{"compound": "C4NbTa3", "space_group": "Cmmm", "system": "+3% uniaxial strain along [001]", "method": "PBE", "remark": "doubtful", "strain energy [meV atom⁻¹]": 14.92}